Simulation summary

[r²SCAN] PtTiSi (space group Pnma, orthorhombic), (001) facet, outermost layer Pt, subsurface Si: displacement of surface platinum atoms away from the middle of the slab = -0.20 Å
[r²SCAN with HSE06 band edges] ordered Hf₀.₈₇₅Zr₀.₁₂₅O₂ (space group P1, triclinic), substitutional N impurity at the O site, 1a site at (0.68, 0.43, 0.3) (remark: further charges may be stable): 300 K emission peak width (FWHM) for capture of a CBM electron by the 0 charge state = 0.69 eV
[HSE] beta-Ga₂O₃, defect pair of a substitutional Mg impurity at the Ga site and a substitutional Zn impurity at the Ga site (remark: the host may rearrange around Mg_Ga–Zn_Ga(+1)): binding energy of the complex (> 0 is attractive) for Fermi level at the host's own trapped hole's level = 0.25 eV
[r²SCAN+rVV10 with HSE06 band edges] AgAuCl4 (space group C2/c), interstitial H: number of unpaired spins in charge state +1 = 0.00, number of unpaired spins in charge state 0 = 1, number of unpaired spins in charge state -1 = 0.00
[r²SCAN with HSE06 band edges] ordered Ga₀.₅Al₀.₅N (space group Pmc2₁, orthorhombic), N on the Al site, growth conditions most conducive to defect formation: ΔH_f (E_F = E_VBM + E_g/2) = 9.01 eV
[r²SCAN+rVV10] USb2O6 (space group C2/m): single-layer thickness (outermost atoms, center to center) = 3.19 Å, repeat distance per layer in the bulk = 4.90 Å, d_min (interlayer, atom to atom) = 2.89 Å
[r²SCAN] Yb2MgS4 (space group Fd-3m), (110) surface, ending in YbS1.5 (out of YbS2) over YbMgS2 and, on the other side, ending in 0.5 S (out of YbS2) over YbMgS2: mean surface energy γ = 0.80 J/m^2, average of the principal surface stresses (mean of both faces, tension positive) = 0.4 N/m
[r²SCAN] Co₂MnGe₀.₂₅Ga₀.₇₅ (space group Fm3̄m, cubic), random solid solution: cell volume per atom = 11 A^3/atom
[r²SCAN+rVV10 with HSE06 band edges] ZnErCsSe₃ (space group Cmcm, orthorhombic), Zn-site vacancy, growth conditions most conducive to defect formation: formation energy at the VBM for charge state +2 = 1.09 eV, formation energy at the VBM for charge state +1 = 1.77 eV, formation energy at the VBM for charge state 0 = 1.48 eV, formation energy at the VBM for charge state -1 = 1.92 eV, formation energy at the VBM for charge state -2 = 2.99 eV
[r²SCAN] Ge-fresnoite (TiBa₂Ge₂O₈) (space group P4bm, tetragonal), (110) facet, outermost layer a half layer of O, subsurface Ti₂O₂ and, on the other side, outermost layer a half layer of O, subsurface Ba: mean surface energy γ = 1.02 J/m^2, filled surface-state position with respect to the VB maximum = 0.66 eV, onset of empty surface states below the bulk CB edge = 0.64 eV, average of the principal surface stresses (mean of both faces, tension positive) = -0.3 N/m
[r²SCAN with HSE06 band edges] Al₃LiCs₂F₁₂ (space group R3̄m, rhombohedral), interstitial F, growth conditions most conducive to defect formation: ΔH_f (E_F = E_VBM + E_g/2) = 0.67 eV
[r²SCAN+rVV10] Ba₈As₅Se (space group I4̄, tetragonal), (110) facet, outermost layer a half layer of Se, subsurface Ba: mean surface energy γ = 0.74 J/m^2, average of the principal surface stresses (mean of both faces, tension positive) = -0.1 N/m
[r²SCAN+rVV10 with HSE06 band edges] AgMg2InSe4 (space group I-42m), Zn on In's site, in the growth that favours it most: formation energy at the VBM for charge state +1 = 1.78 eV, formation energy at the VBM for charge state 0 = 1.41 eV, formation energy at the VBM for charge state -1 = 1.67 eV
[r²SCAN+rVV10] Cd₂HgS₃ (space group Cmc2₁, orthorhombic), (100) facet, outermost layer CdS, subsurface CdS, from the bulk band edges: E_vac − E_VBM = 6.2 eV
[HSE] Sn₃MnBa₄O₁₂ (space group Im3̄m, cubic), (211) facet, outermost layer a half layer of O, subsurface Ba₂MnSnO₂, from the bulk band edges: conduction band minimum below the vacuum level = 4.4 eV
[r²SCAN with HSE06 band edges] double perovskite PtMgLa₂O₆, H interstitial: 0–0 transition energy for hole capture starting from charge state -1 = 2.13 eV, relaxation energy E_rel (hole capture, initial charge -1) = 1.15 eV, PL band maximum ħω_max for radiative capture of a VBM hole in charge state -1 = 0.99 eV, spectral width of the emission at T = 300 K (h⁺ capture, initial q = -1) = 0.69 eV
[r²SCAN with HSE06 band edges] PdCaP₂O₇ (space group Imma, orthorhombic), interstitial O, growth conditions most conducive to defect formation (remark: further charges may be stable): formation energy at the VBM for charge state -1 = 4.11 eV, formation energy at the VBM for charge state -2 = 6.66 eV
[r²SCAN+U] Mn₅O₈ (space group C2/m, monoclinic), (110) facet, outermost layer O, subsurface O and Mn, from the bulk band edges: E_vac − E_VBM = 6.5 eV
[HSE] monoclinic HfO₂, defect pair of a substitutional Ta impurity at the Hf site and the H interstitial: binding energy of the complex (> 0 is attractive) for Ta_Hf[+] + Hᵢ[+] ⇌ (Ta_Hf–Hᵢ)[2+] = -0.15 eV, binding energy of the complex (> 0 is attractive) for Ta_Hf[+] + Hᵢ[-] ⇌ (Ta_Hf–Hᵢ)[0] = 0.65 eV, binding energy of the complex (> 0 is attractive) for Ta_Hf[0] + Hᵢ[-] ⇌ (Ta_Hf–Hᵢ)[-] = 0.23 eV, binding energy of the complex (> 0 is attractive) for Ta_Hf[-] + Hᵢ[-] ⇌ (Ta_Hf–Hᵢ)[2-] = -0.10 eV
[r²SCAN with HSE06 band edges] mazorite (Ba₃P₂O₈), substitutional La impurity at the Ba site, 3a site at (0, 0, 0): (+/-) thermodynamic transition level above the valence band edge = 5.91 eV, (+/-) thermodynamic transition level below the conduction band edge = 1.09 eV, (-/3-) thermodynamic transition level above the valence band edge = 5.99 eV, (-/3-) thermodynamic transition level below the conduction band edge = 1.01 eV
[HSE] zinc-blende CdSe (space group F4̄3m, cubic), substitutional Ag impurity at the Cd site (remark: further charges may be stable): (0/-) thermodynamic transition level above the valence band edge = 0.49 eV, (0/-) thermodynamic transition level below the conduction band edge = 1.03 eV
[r²SCAN+rVV10] La₂BaTe₄ (space group Pnma, orthorhombic): energy above the convex hull = 17 meV per atom, cohesive energy of the solid = 4.90 eV/atom, theoretical density = 5.85 g cm⁻³, ΔH_f (incl. SOC) = -1.935 eV/atom
[HSE] Lu₂SrO₄ (space group Pnma, orthorhombic), (001) facet, outermost layer O, subsurface O and Sr, from the bulk band edges: E_vac − E_VBM = 6.2 eV
[r²SCAN] Cu₂Hg₀.₂₅Mn₀.₇₅SnS₄ (space group I4̄2m, tetragonal), random solid solution: formation energy from the elements = -0.5 eV/atom